DFT results

- beta-arsenic(III) telluride [R-3m], -1.6% biaxial strain parallel to (0001): HSE06+D3(BJ) theoretical band-gap energy 0.21 eV; vs lab value: unstrained As2Te3 (amorphous): optical gap 0.83 eV (298 K, from (αħω)^1/2 extrapolation)
- Hg3CaF8 [Pm-3m]: DFT-LDA effective mass of electrons 0.37 m₀
- Br3F [Cmc21], under 2 GPa: SevenNet-0+D3(BJ) (machine-learned potential) (remark: without LO-TO splitting) top zone-centre optical mode 504 cm-1
- Ga4Mo2Ti5Hf [C2/m]: SevenNet-0 (machine-learned potential) modulus of rigidity (Hill average) 15.44 GPa, isotropic Young's modulus in the Voigt–Reuss–Hill (VRH) scheme 44.65 GPa, ω_max(Γ) of the simulation cell 219.2 cm-1, mixing energy relative to Ti3MoGa2 and Hf3MoGa2 in the Cmmm structure 25.36 meV atom⁻¹, Hill-averaged Poisson ratio 0.446, isotropic aggregate VP 4.596 km/s
- AlCuLaSi2 [I4mm], cell parameters taken from LaPtAlSi2: GGA-PBEsol phonon-limited basal-plane resistivity at room temperature 15.53 μΩ-cm, phonon contribution to the c-axis resistivity at room temperature 54.09 μΩ-cm, electron-phonon coupling strength λ 0.438, electron mean free path (EMFP) at room temperature 9.245 nm
- GeSi3C4 [P-4m2]: r2SCAN meta-GGA cell parameter a 3.118 Å, lattice parameter c 8.812 Å, ρ_calc 3.971 g/cm³, average distance from each atom to its closest neighbor 1.900 Å, minimum first-shell coordination distance d_min of Ge 1.957 Å, longest center-to-vertex distance in the Ge coordination polyhedron 1.957 Å
- Ga2In2As3Sb [P3m1], +1% biaxial strain parallel to (0001): PET-OMat-S (machine-learned potential) energy difference ΔE with respect to the unstrained lattice 1.638 meV atom⁻¹, mean biaxial stress (tension positive) 0.919 GPa
- KHClI [Pm]: PET-OMat-S (machine-learned potential) heat of formation -1.13 eV per atom